| Compound | Case | Functional | Mean Zr bond length inside a domain [Å] | Mean Zr bond length at the domain wall [Å] | Average Zr bond length at the saddle point of domain-wall motion [Å] |
|---|---|---|---|---|---|
| the head-to-tail 90° domain wall on (011) in polar orthorhombic (Pca21) ZrO2 | a twin that exchanges b and c, by the operation (a,c,b) | r2SCAN+rVV10 | 2.160 | 2.167 | 2.182 |